DFT results

Calculations on a dilute Sn impurity in Zr$_{3}$Si [P4$_{2}$/n, #86] with r2SCAN meta-GGA yield a ΔH$_{sol}$(Sn on Si site) of -1.40 eV, an E$_{sol}$(Sn_Si) at the solubility limit of 0.41 eV, a volume change per Sn atom substituting for Si of 11.1 Å3 and a solute–vacancy binding energy of Sn substituting for Si of 0.00 eV.